Simulation summary

wurtzite AlN with Hf on 8.33% of the cation sites and C on 8.33% of the anion sites, stress-free, one quasi-random Al44Hf4C4N44 cell by r²SCAN+rVV10 → mean qB(Al) 2.49 e, mean qB(Hf) 2.34 e, mean qB(N) -2.44 e, mean qB(C) -2.94 e
wurtzite AlN co-doped with Zn (8.33% of cation sites) and Ti (8.33% of cation sites), stress-free, one quasi-random Al40Zn4Ti4N48 cell by r²SCAN+rVV10 → mean qB(Al) 2.50 e, mean qB(Zn) 1.10 e, mean qB(Ti) 2.05 e, mean qB(N) -2.35 e
wurtzite AlN with Mg on 8.33% of the cation sites and Hf on 8.33% of the cation sites, (0001) film at +2% biaxial strain, one quasi-random Al40Mg4Hf4N48 cell by r²SCAN+rVV10 → mean qB(Al) 2.49 e, mean qB(Mg) 1.70 e, mean qB(Hf) 2.34 e, mean qB(N) -2.42 e
layered hexagonal AlN constrained to remain unbuckled with B/(total cations) = 8.33% and the dopants filling entire cation rows along the c direction, stress-free, Al44B4N48 cell by r²SCAN+rVV10 → mean qB(Al) 2.53 e, mean qB(B) 2.16 e, mean qB(N) -2.50 e
wurtzite-type Al₀.₆₇Sc₀.₃₃N with yttrium substituted on 8.33% of the cation sites, (0001) film at -2% biaxial strain, one quasi-random Al28Sc16Y4N48 cell by r²SCAN+rVV10 → mean qB(Al) 2.49 e, mean qB(Sc) 1.87 e, mean qB(Y) 1.95 e, mean qB(N) -2.24 e
random wurtzite Ga0.25Al0.75N alloy by DFT (r2SCAN) → mean Bader charge on aluminum atoms 2.50 e, mean Bader charge on gallium atoms 1.66 e, mean Bader charge on nitrogen atoms -2.29 e
wurtzite AlN co-doped with Mg (12.5% of cation sites) and Zr (12.5% of cation sites), stress-free, one quasi-random Al36Mg6Zr6N48 cell by r²SCAN+rVV10 → mean qB(Al) 2.50 e, mean qB(Zr) 2.29 e, mean qB(Mg) 1.70 e, mean qB(N) -2.37 e
wurtzite AlN co-doped with Mg (12.5% of cation sites) and Mo (4.17% of cation sites), stress-free, one quasi-random Al40Mg6Mo2N48 cell by r²SCAN+rVV10 → mean qB(Al) 2.50 e, mean qB(Mg) 1.69 e, mean qB(Mo) 2.27 e, mean qB(N) -2.39 e
silicon-doped zinc blende Al₀.₇₅Sc₀.₂₅N, 6.25% of cation sites, with vacancy compensation on 2.08% of cation sites, stress-free, one quasi-random Al32Sc12Si3N48 cell by r²SCAN+rVV10 → mean qB(Al) 2.48 e, mean qB(Sc) 1.87 e, mean qB(Si) 3.14 e, mean qB(N) -2.32 e
NaCl-type AlN with Yb substituting 16.7% of the cations, stress-free, one quasi-random Al40Yb8N48 cell by r²SCAN+rVV10 → mean qB(Al) 2.52 e, mean qB(Yb) 1.92 e, mean qB(N) -2.42 e
rock salt Al0.75Sc0.25N with P on 8.33% of the anion sites, stress-free, one quasi-random Al36Sc12P4N44 cell by r²SCAN+rVV10 → mean qB(Al) 2.50 e, mean qB(Sc) 1.88 e, mean qB(N) -2.36 e, mean qB(P) -2.19 e
h-BN-like AlN with 16.7% Y substitution on the cation sublattice, layers constrained to be planar, clamped to the wurtzite phase's (0001) plane at +1% biaxial strain, one quasi-random Al40Y8N48 cell by r²SCAN+rVV10 → mean qB(Al) 2.51 e, mean qB(Y) 1.95 e, mean qB(N) -2.42 e
zinc blende AlN with Yb on 33.3% of the cation sites, stress-free, one quasi-random Al32Yb16N48 cell by r²SCAN+rVV10 → mean qB(Al) 2.48 e, mean qB(Yb) 1.89 e, mean qB(N) -2.28 e
rocksalt-structured AlN with 8.33% of its cation sites taken by Ca and 8.33% by Ti, stress-free, one quasi-random Al40Ca4Ti4N48 cell by r²SCAN+rVV10 → mean qB(Al) 2.53 e, mean qB(Ti) 2.10 e, mean qB(Ca) 1.37 e, mean qB(N) -2.40 e
wurtzite-type AlN with indium substituted on 8.33% of the cation sites, (0001) film at 0% biaxial strain, one quasi-random Al44In4N48 cell by r²SCAN+rVV10 → mean qB(Al) 2.50 e, mean qB(In) 1.55 e, mean qB(N) -2.42 e
zinc blende AlN with Zn on 4.17% of the cation sites and Hf on 4.17% of the cation sites, stress-free, one quasi-random Al44Zn2Hf2N48 cell by r²SCAN+rVV10 → mean qB(Al) 2.49 e, mean qB(Hf) 2.30 e, mean qB(Zn) 1.07 e, mean qB(N) -2.42 e
calcium and silicon co-doped AlN, hexagonal BN-like polymorph with planarity enforced, 8.33% and 8.33% of cation sites respectively, clamped to the wurtzite phase's (0001) plane at +1% biaxial strain, one quasi-random Al40Ca4Si4N48 cell by r²SCAN+rVV10 → mean qB(Al) 2.52 e, mean qB(Ca) 1.34 e, mean qB(Si) 3.17 e, mean qB(N) -2.48 e
sphalerite-type AlN with Mg and Sn occupying 12.5% and 12.5% of the cation sublattice, respectively, stress-free, one quasi-random Al36Mg6Sn6N48 cell by r²SCAN+rVV10 → mean qB(Al) 2.49 e, mean qB(Sn) 1.98 e, mean qB(Mg) 1.69 e, mean qB(N) -2.33 e
rocksalt-structured AlN with 8.33% of its cation sites taken by Mg and 8.33% by Ti, stress-free, one quasi-random Al40Mg4Ti4N48 cell by r²SCAN+rVV10 → mean qB(Al) 2.54 e, mean qB(Ti) 2.11 e, mean qB(Mg) 1.71 e, mean qB(N) -2.44 e
ZB AlN containing 8.33% gadolinium (cation basis), stress-free, one quasi-random Al44Gd4N48 cell by r²SCAN+rVV10 → mean qB(Al) 2.49 e, mean qB(Gd) 1.84 e, mean qB(N) -2.43 e
rock salt Al0.83Sc0.17N with La on 2.08% of the cation sites, stress-free, one quasi-random Al39Sc8LaN48 cell by r²SCAN+rVV10 → mean qB(Al) 2.53 e, mean qB(Sc) 1.89 e, mean qB(La) 1.74 e, mean qB(N) -2.41 e
wurtzite-type AlN with indium substituted on 16.7% of the cation sites, (0001) film at -2% biaxial strain, one quasi-random Al40In8N48 cell by r²SCAN+rVV10 → mean qB(Al) 2.50 e, mean qB(In) 1.55 e, mean qB(N) -2.34 e
ZB Al₀.₆₇Sc₀.₃₃N containing 4.17% indium (cation basis), stress-free, one quasi-random Al30Sc16In2N48 cell by r²SCAN+rVV10 → mean qB(Al) 2.48 e, mean qB(Sc) 1.87 e, mean qB(In) 1.47 e, mean qB(N) -2.23 e
wurtzite-type Al₀.₈₃Sc₀.₁₇N with gallium substituted on 8.33% of the cation sites, stress-free, one quasi-random Al36Sc8Ga4N48 cell by r²SCAN+rVV10 → mean qB(Al) 2.50 e, mean qB(Ga) 1.64 e, mean qB(Sc) 1.89 e, mean qB(N) -2.32 e